First-principles data

Compound & Symmetry & System & Method & Result \\
\hline
Li$_{2}$ZrMoO$_{4}$ & P-6m2 & - & rVV10 & density of states within about 0.2 eV of the Fermi level 0.632 states/eV per atom \\
Al3B5N8 & Pmm2 & at 1.5 GPa & PBE0@PBE & calculated band gap 4.96 eV \\